Simulation summary

H-decorated V_O near the interface between the (100) face of orthorhombic Hf0.5Zr0.5O2 and amorphous SiO2, 3.0 Å into the orthorhombic Hf0.5Zr0.5O2 from interface 1
functional: hybrid DFT (HSE06)
remark: one site in one model
net magnetic moment (spin only) in charge state -1: 0.00 μ_B
d_min of the H atom (bond to Zr, q = -1): 1.896 Å
IAO partial charge on H (charge state -1): -0.23 e

the gas-phase ion-pair formation e⁻ + SiH2(NMe2) → SiH2⁻ + NMe2⁺ (rearranged) + e⁻
functional: CCSD(T)//ωB97X-D3(BJ)
remark: not checked against measurements
thermochemical threshold at 0 K: 7.64 eV